First-principles data

Q: What does rev-vdW-DF2 give for the band of the Si-O stretch of OH bonded to Ru and Si (one mode per cell) at the reacting site after the step O-Ru(C5H5)* + HCOOH → O-Ru(O2CH)* + CpH (earlier: RuCp2 binds at O-H and loses Cp as CpH) on (101) surface of α-cristobalite SiO2 with 4.9 Q³ silanols/nm² (computational cell 1.6 nm² in area) (remark: such values missed their lab check in r2SCAN+rVV10; the product may have lower forms; less sure, as it couples to atoms that were held)?
A: The harmonic frequency is 783 1/cm.